Simulation summary

According to G0W0@r2SCAN, with the vacuum from r2SCAN, huntite-type yttrium aluminium borate(10-11) surface (remark: from the mean of two faces 0.3 eV apart) has a one-shot GW electron affinity at the most stable facet of 0.90 eV and an IP (G0W0, most stable surface) of 9.80 eV.

According to r²SCAN, GdTl(211) surface (space group P4/mmm) has a surface formation energy of 0.94 J/m².

According to r2SCAN+rVV10, La2Te(001) surface (space group I4/mmm) has a work function φ of 2.26 eV.

In experiments on YN (Fm-3m), the density is 5.89 g/cm³ (X-ray density) and the cohesive energy is 1197 kJ/mol (heats of formation). At the r²SCAN level, rock-salt yttrium(III) nitride (space group Fm-3m) shows a density ρ of 5.83 g/cm³, a decomposition energy (negative if stable) of -334 meV/atom and a cohesive energy Ec of 6.41 eV per atom.

At the r²SCAN level, a S interstitial (S_i) in Ba3Nb16O23 (space group Cmmm) shows a single-atom sulfur binding energy in the host of -2.44 eV, a ΔV_rel(S_i) of 17.5 Å3 and a change in the cell's net magnetic moment due to a single sulfur interstitial of 0.91 μB.

At the a fit to the RPA's screening (on r2SCAN's bands) level, Mg3ZnS4 (space group Pmn21) shows an inverse screening length μ of 1.22 Å⁻¹.

At the RPBE level, the (110) surface of Pd2B (space group Pnnm) shows a surface formation energy of 1.07 J/m².

According to r²SCAN, BaCa2In6O12 (space group P-6) has a modulus of rigidity of 67 GPa and a Young's modulus of 174 GPa.